First-principles data

[r2SCAN meta-GGA] c-boron arsenide, As–Be complex (As_B–Be_B): (+1/0) donor level above the valence band = 0.85 eV, (0/-1) acceptor level above the valence band = 1.28 eV